* InGaZnO₄ in a low-density amorphous state at 5.53 g/cm³, H atom (neighbours Zn at 1.76 Å (which has 3 O), In at 1.91 Å (4 O); nearest O at 2.64 and 2.75 Å) at an O vacancy holding two H (charge +2; as one H on metal and a hydroxyl; the missing O was bonded to 1 In, 1 Ga and 1 Zn; nearest metals Zn at 1.9 Å, In at 2.1 Å, Ga at 2.7 Å, Zn at 3.4 Å and Zn at 3.4 Å): HSE06 on r2SCAN geometries (remark: such values missed their lab check, which had only other elements; a learned potential made the glass) quadrupole coupling C_Q of ²H 0.054 MHz, field-gradient asymmetry η 0.30